Simulation summary

formula  space group  system  theory  remark  result
TiPdPb  F-43m  Ga substituting for Pb, 1 in 8  LDA  doubtful  net spin moment of the cell 0.000 μB; largest spin moment on one atom 0.000 μB
Ti3Ru4Al  -  film with its surfaces parallel to the (100) planes, ~9 Å slab cut parallel to {110} of the cubic parent structure, with Ag occupying the outermost Al sites  HSE06  -  theoretical band gap 0.00 eV
MgCuAs  P3m1, #156  (11-20) slab, 4.1 Å thin film  MACE-MPA-0 (machine-learned potential)  -  surface energy 0.66 J/m2
ScHf4Zn5  P4/mmm  (110) surface, 9.2 Å film  PBEsol  -  density of states within about 0.2 eV of the Fermi level 0.967 states/eV per atom
InGaAlSb3  P3m1, #156  -  HSE06  -  theoretical widest gap near the Fermi level 0.480 eV; theoretical gap between filled and empty levels 0.480 eV
Ti2GaC MAX phase  P63/mmc  -  r²SCAN+SOC  -  density of states within about 0.4 eV of the Fermi level 0.356 states/eV per atom
V5Ir4Pt  P4/mmm  (101) surface, 10.7 Å film  vdW-DF3-opt1  -  density of states within about 0.2 eV of the Fermi level 1.001 states/eV per atom
SbGaTe3  P2_1/m, #11  isolated sheet, 1L  HSE06+D3  -  ionization energy 5.07 eV
ScCu5Sn2  P4/mmm, #123  yttrium substitutional on scandium, 1/4 substitution  PBEsol  -  substitution energy 0.17 eV
Ti2HfSnS8  P-1, #2  -  r²SCAN+D3(BJ)  -  density 4.282 g/cm³; mean distance to the nearest neighbour 2.461 Å; lattice constant a 6.791 Å; lattice constant b 6.803 Å; lattice constant c 7.065 Å; mean distance from Sn to its 6 nearest neighbours 2.544 Å
BaIr2In5  Immm, #71  (100) slab, 10.9 Å thin film  LDA  doubtful: it includes the strain energy of another functional's geometry  surface energy 1.13 J/m2
La3Cu8Zn  P3m1, #156  -  PBEsol  -  density of states within about 0.4 eV of the Fermi level 0.589 states/eV per atom
SmPt2Ge2  P4/nmm, #129  -  HSE06  -  net magnetic moment 1.14 μB/atom
Au3In2Sn  P21/m  (010) surface, 3.8 Å film  HSE06  -  theoretical band gap 0.00 eV
Co4PdNi  Amm2, #38  (110) slab, 4.3 Å thin film  HSE06  -  work function 4.33 eV
Pd2NiAu  P4/mmm  Hg substituting for Au, 1 in 8  r²SCAN-L  doubtful: the average over energy may be far from the value at the Fermi level itself, and can even change the other way  spin polarisation near the Fermi level -55.92 %
Ni2SnSb  -  (010) film, about 10 Å thick (on the ordered crystal's own axes), with Au for the outermost Sn  HISS  -  work function 4.90 eV
ScFe2SnO6  R3  -  r²SCAN  -  spin polarisation near the Fermi level -33.58 %; largest spin moment on one atom 3.792 μB
Sc4AsTe3  I4/mmm  (100) surface, 14.2 Å film  vdW-DF3-opt2  -  density of states within about 0.2 eV of the Fermi level 0.696 states/eV per atom
TaRuCu2  I4/mmm  (100) surface, 7.3 Å film  HSE06  -  work function 4.55 eV
Nb14WMn  P4/mmm, #123  neutral antisite manganese on the niobium sublattice (site 4 of 5), 32-site supercell  HSE06  -  density of states within about 0.4 eV of the Fermi level 0.954 states/eV per atom
MgSc3Fe2  P4/mmm  (110) surface, 11.0 Å film  HSE06  doubtful: it includes the strain energy of another functional's geometry  surface energy 0.32 J/m2
In2Al5GaTeSe3S4  Cm, #8  -  HSE06+D3  -  mean distance from Te to its 3 nearest neighbours 2.750 Å; mean distance from Se to its 3 nearest neighbours 2.483 Å
Ba2AuN2  C2/c  (010) surface, 8.5 Å film  r²SCAN  -  mean distance to the nearest neighbour 2.180 Å; distance between the film's outermost nuclei 7.267 Å; shortest distance between two atoms 1.210 Å
Ge2Te  P2_1/m, #11  -  rVV10  -  density of states within about 0.4 eV of the Fermi level 0.209 states/eV per atom; shear modulus (Hill average) 18.38 GPa; Young's modulus (Hill average) 47.18 GPa; Poisson's ratio (Hill average) 0.284
CaIn2Ir4Sn4  I-42m, #121  (001) slab, 9.6 Å thin film  HSE06  -  work function 4.69 eV
W2B  I4/mcm, #140  -  LDA  -  density of states within about 0.4 eV of the Fermi level 0.558 states/eV per atom
VMoO5  Cm, #8  nitrogen substitutional on oxygen (next to 1 Mo), 1/20 substitution  r²SCAN  -  lattice constant a 9.436 Å; lattice constant b 3.693 Å; lattice constant c 6.388 Å; mean distance from the doped site to its nearest neighbour 1.713 Å; change in volume per atom 0.233 %
NbReS4  P-1, #2  -  rVV10  -  formation energy -0.88 eV/atom
Ni3Si  Pm-3m  Cd substituting for Ni, 1 in 24  PBEsol  -  substitution energy 2.09 eV
Ba3SrSeTe3  Amm2, #38  -  r²SCAN  -  bulk modulus 33 GPa
scheelite-type CaSeO4  -  neutral calcium vacancy, 24-atom supercell, referenced to the pure elements  MS2  doubtful: it includes the strain energy of another functional's geometry  formation energy 11.48 eV